Simulation summary

* TiNbAl3Pt3 (Pmm2): r2SCAN mass density 10.82 g/cc, mean nearest-neighbour distance 2.654 angstrom, cell length a 3.919 angstrom, lattice parameter b 8.091 angstrom, length of lattice vector c 7.815 angstrom, average distance d_avg from Nb to the 12 nearest atoms 2.810 angstrom
* orthorhombic La4N4PdPt (Cmmm): r2SCAN mass density 8.495 g/cc, mean nearest-neighbour distance 2.217 angstrom, cell length a 5.276 angstrom, lattice parameter b 12.82 angstrom, length of lattice vector c 5.277 angstrom, average distance d_avg from Pt to the 2 nearest atoms 2.106 angstrom